DFT results

Calculations on the Hᵢ-V_Si complex in quartz (silica) in P3₂21, no. 154 (spin magnetic moments of 0 and 1 μB in charge states -1 and -2, respectively) with HISS (remark: a lower electronic state was found; one charge is never the lowest (negative U); from an extrapolated curve; such values missed their lab check) yield a Franck–Condon energy EFC in final charge state -2, from the ground-state geometry of initial charge state -1 of 5.43 eV.

Calculations on Mg on Si's site next to interstitial H in β-Si3N4 in P63/m (net spin 1 μB at charge -2 and 0 μB at charge -3) with DFT-r2SCAN (remark: one charge is never the lowest (negative U); it has rearranged away from the named sites; the pair isn't bound at some charges; such values missed their lab check) yield a Franck–Condon energy EFC in final charge state -2, from the ground-state geometry of initial charge state -3 of 1.82 eV and a Franck–Condon energy EFC in final charge state -3, from the ground-state geometry of initial charge state -2 of 1.88 eV.

Calculations on Au on Mg's site in MgO in Fm-3m (net spin 0 μB at charge +3 and 1 μB at charge +2) with DFT-HSE06 (remark: such values missed their lab check) yield a Franck–Condon energy EFC in final charge state +3, from the ground-state geometry of initial charge state +2 of 1.47 eV, a S (q = +3, from the q = +2 geometry) of 20, an effective phonon energy at charge +3, +3/+2 configuration coordinate of 69 meV, a Franck–Condon energy EFC in final charge state +2, from the ground-state geometry of initial charge state +3 of 1.62 eV, a S (q = +2, from the q = +3 geometry) of 24 and an effective phonon energy at charge +2, +3/+2 configuration coordinate of 63 meV.

Calculations on Ni_B in zincblende boron nitride (spin magnetic moments of 3 and 2 μB in charge states 0 and -1, respectively) with DFT-HSE06 (remark: such values missed their lab check) yield a Franck–Condon energy EFC in final charge state 0, from the ground-state geometry of initial charge state -1 of 0.45 eV, a S (q = 0, from the q = -1 geometry) of 5.2, an effective phonon energy at charge 0, 0/-1 configuration coordinate of 71 meV, a Franck–Condon energy EFC in final charge state -1, from the ground-state geometry of initial charge state 0 of 0.47 eV, a S (q = -1, from the q = 0 geometry) of 5.2 and an effective phonon energy at charge -1, 0/-1 configuration coordinate of 74 meV.

With DFT-HSE06, we obtain for N on O's site in anatase TiO2 in I41/amd (net spin 1 μB at charge +2 and 0 μB at charge +1, in a metastable form at charge +2) (remark: one charge is never the lowest (negative U); such values missed their lab check) a Franck–Condon energy EFC in final charge state +2, from the ground-state geometry of initial charge state +1 of 1.34 eV, a S (q = +2, from the q = +1 geometry) of 36, an effective phonon energy at charge +2, +2/+1 configuration coordinate of 33 meV, a Franck–Condon energy EFC in final charge state +1, from the ground-state geometry of initial charge state +2 of 1.25 eV, a S (q = +1, from the q = +2 geometry) of 33 and an effective phonon energy at charge +1, +2/+1 configuration coordinate of 33 meV.

With DD-r²SCAN, we obtain for Ge on C's site next to Mg on C's site in C in Fd-3m (net spin 1 μB at charge +1 and 0 μB at charge 0) (remark: it has rearranged away from the named sites; such values missed their lab check) a Franck–Condon energy EFC in final charge state +1, from the ground-state geometry of initial charge state 0 of 0.14 eV, a S (q = +1, from the q = 0 geometry) of 2.8, an effective phonon energy at charge +1, +1/0 configuration coordinate of 49 meV, a Franck–Condon energy EFC in final charge state 0, from the ground-state geometry of initial charge state +1 of 0.23 eV, a S (q = 0, from the q = +1 geometry) of 3.7 and an effective phonon energy at charge 0, +1/0 configuration coordinate of 63 meV.

Calculations on the V_O-Ga_Hf complex in HZO (HfZrO₄) in Pc, no. 7 (O position, neighbour shell 2 Hf + 1 Zr averaging 2.11 Å, spin moment 0 μB at q = -1, 1 μB at q = -2) with DD-r²SCAN (remark: such values missed their lab check) yield a Franck–Condon energy EFC in final charge state -1, from the ground-state geometry of initial charge state -2 of 0.94 eV, a S (q = -1, from the q = -2 geometry) of 32, an effective phonon energy at charge -1, -1/-2 configuration coordinate of 23 meV, a Franck–Condon energy EFC in final charge state -2, from the ground-state geometry of initial charge state -1 of 0.91 eV, a S (q = -2, from the q = -1 geometry) of 37 and an effective phonon energy at charge -2, -1/-2 configuration coordinate of 18 meV.

Calculations on Mg_Hf in hafnia (HfO₂) in Pca2₁, no. 29 (spin magnetic moments of 1 and 0 μB in charge states -1 and -2, respectively) with DD-r²SCAN (remark: one charge is never the lowest (negative U); such values missed their lab check) yield a Franck–Condon energy EFC in final charge state -1, from the ground-state geometry of initial charge state -2 of 1.31 eV, a S (q = -1, from the q = -2 geometry) of 38, an effective phonon energy at charge -1, -1/-2 configuration coordinate of 30 meV, a Franck–Condon energy EFC in final charge state -2, from the ground-state geometry of initial charge state -1 of 1.48 eV, a S (q = -2, from the q = -1 geometry) of 39 and an effective phonon energy at charge -2, -1/-2 configuration coordinate of 34 meV.

With DFT-r2SCAN, we obtain for Bi on Al's site in alpha-Al2O3 in R-3c (net spin 0 μB at charge 0 and 1 μB at charge -1) (remark: from an extrapolated curve; such values missed their lab check) a Franck–Condon energy EFC in final charge state -1, from the ground-state geometry of initial charge state 0 of 1.50 eV and a S (q = -1, from the q = 0 geometry) of 45.

Calculations on Zrᵢ in monoclinic zirconium dioxide (spin magnetic moments of 1 and 0 μB in charge states +3 and +2, respectively) with DFT-HSE06 (remark: such values missed their lab check) yield a Franck–Condon energy EFC in final charge state +3, from the ground-state geometry of initial charge state +2 of 0.79 eV, a S (q = +3, from the q = +2 geometry) of 19, an effective phonon energy at charge +3, +3/+2 configuration coordinate of 33 meV, a Franck–Condon energy EFC in final charge state +2, from the ground-state geometry of initial charge state +3 of 0.70 eV, a S (q = +2, from the q = +3 geometry) of 18 and an effective phonon energy at charge +2, +3/+2 configuration coordinate of 30 meV.

Calculations on the V_Si-C_Si complex in 4H-silicon carbide (Si(h)–Si(h) pair, M = 1 μB (q = +1), M = 0 μB (q = 0)) with DD-r²SCAN (remark: the same atoms are lower as another defect; may be a broken-symmetry spin state; the spin is unsure; such values missed their lab check) yield a Franck–Condon energy EFC in final charge state +1, from the ground-state geometry of initial charge state 0 of 0.43 eV, a S (q = +1, from the q = 0 geometry) of 12, an effective phonon energy at charge +1, +1/0 configuration coordinate of 31 meV, a Franck–Condon energy EFC in final charge state 0, from the ground-state geometry of initial charge state +1 of 1.00 eV, a S (q = 0, from the q = +1 geometry) of 15 and an effective phonon energy at charge 0, +1/0 configuration coordinate of 65 meV.

With HISS, we obtain for Si_Hf in hafnium silicate (HfSiO₄) in I4₁/amd, no. 141 (spin magnetic moments of 1 and 0 μB in charge states +1 and 0, respectively) (remark: the same atoms are lower as another defect; such values missed their lab check) a Franck–Condon energy EFC in final charge state +1, from the ground-state geometry of initial charge state 0 of 1.21 eV, a S (q = +1, from the q = 0 geometry) of 31, an effective phonon energy at charge +1, +1/0 configuration coordinate of 33 meV, a Franck–Condon energy EFC in final charge state 0, from the ground-state geometry of initial charge state +1 of 1.53 eV, a S (q = 0, from the q = +1 geometry) of 35 and an effective phonon energy at charge 0, +1/0 configuration coordinate of 38 meV.

With HISS, we obtain for Mn on Sn's site in rutile SnO2 in P42/mnm (net spin 3 μB at charge 0 and 4 μB at charge -1) (remark: such values missed their lab check) a Franck–Condon energy EFC in final charge state 0, from the ground-state geometry of initial charge state -1 of 1.19 eV, a S (q = 0, from the q = -1 geometry) of 21, an effective phonon energy at charge 0, 0/-1 configuration coordinate of 52 meV, a Franck–Condon energy EFC in final charge state -1, from the ground-state geometry of initial charge state 0 of 1.28 eV, a S (q = -1, from the q = 0 geometry) of 24 and an effective phonon energy at charge -1, 0/-1 configuration coordinate of 48 meV.

Calculations on the V_As-Si_As complex in cubic gallium arsenide (spin magnetic moments of 0 and 1 μB in charge states +2 and +1, respectively) with DFT-HSE06 (remark: one charge is never the lowest (negative U); such values missed their lab check) yield a Franck–Condon energy EFC in final charge state +2, from the ground-state geometry of initial charge state +1 of 0.56 eV, a S (q = +2, from the q = +1 geometry) of 44, an effective phonon energy at charge +2, +2/+1 configuration coordinate of 13 meV, a Franck–Condon energy EFC in final charge state +1, from the ground-state geometry of initial charge state +2 of 0.35 eV, a S (q = +1, from the q = +2 geometry) of 30 and an effective phonon energy at charge +1, +2/+1 configuration coordinate of 11 meV.

With r²SCAN+rVV10 with HSE06 band edges, we obtain for K on Al's site in Al2SbAs in P-4m2 (an ordered alloy) (remark: unreliable, as a larger cell changes the relaxation energy greatly) a relaxation energy E_rel (hole capture, initial charge -1) of 0.19 eV and an average phonon energy ⟨ħω⟩ for hole trapping at a defect of charge -1 of 19 meV.

With HISS, we obtain for N on O's site next to a vacancy of O in bixbyite In2O3 in Ia-3 (net spin 1 μB at charge +2 and 0 μB at charge +1, in a metastable form at charge +1) (remark: one charge is never the lowest (negative U); such values missed their lab check) a Franck–Condon energy EFC in final charge state +2, from the ground-state geometry of initial charge state +1 of 1.18 eV, a S (q = +2, from the q = +1 geometry) of 41, an effective phonon energy at charge +2, +2/+1 configuration coordinate of 25 meV, a Franck–Condon energy EFC in final charge state +1, from the ground-state geometry of initial charge state +2 of 1.16 eV, a S (q = +1, from the q = +2 geometry) of 32 and an effective phonon energy at charge +1, +2/+1 configuration coordinate of 33 meV.